Computed values

Compound & System & Method & Defect formation energy [eV] \\
\hline
InSbSe$_{3}$ & neutral V$_{\mathrm{Sb}}$ in a sheet, 35-atom cell, from the pure elements & r2SCAN meta-GGA & 1.71 \\